Computed values

monoclinic hafnium(IV) oxide (P2$_1$/c), $\mathrm{Cd_{Hf}}$ defect, charge -1, spin 1/2, about C1 symmetry, nucleus: O with 3 Hf at 2.07 to 2.15 Å, 2.39 Å from the atom with the most spin; r2SCAN on HSE06 geometries (remark: this charge is never the stable one); e²qQ/h for ¹⁷O -2.82 MHz; atomic spin population (Voronoi partitioning) 0.201 electrons
Al$_7$BN$_8$ (Cm), $\mathrm{Ar_{i}}$ defect, an ordered alloy; r2SCAN with HSE06 band edges (remark: the carriers may be the host's own; a lower state may be missing; a charge may not be stable); most positive stable charge 4 e
amorphous InZnO_x (In/Zn = 2/1), O atom (bonded to 2 In and 2 Zn; 3.75 Å from the defect) at interstitial H (charge -1; as a hydroxyl; nearest metals Zn at 2.2 Å, In at 2.3 Å, In at 2.4 Å, In at 2.6 Å and Zn at 2.7 Å); HSE06 on r2SCAN geometries (remark: such values missed their lab check; a learned potential made the glass; it may ionize in a larger cell; metals trap two of the electrons, and in HSE06 such forms are almost never as stable as charge +1; includes a lasting rearrangement of the glass); C_Q (e²qQ/h) of ¹⁷O 6.31 MHz
gas-phase ligand-exchange reaction TiHBr$_3$ + AlH$_3$ → TiH$_2$Br$_2$ + AlH$_2$Br; ωB97X-D3(BJ); reaction entropy ΔS$_r$ (298 K, 1 bar) 22.8 J/(mol K); zero-point vibrational energy contribution to the heat of reaction 0.7 kJ/mol